GLLB-SC run on BaSrPbF6 (Imm2), +2% uniaxial strain along [100], other dimensions held finished: computed energy band gap = 8.4 eV
GW (G0W0 from r2SCAN) run on Cs2InBiI6 (No. 225), +3% biaxial (111) strain at constant perpendicular cell length finished: computed energy band gap = 1.7 eV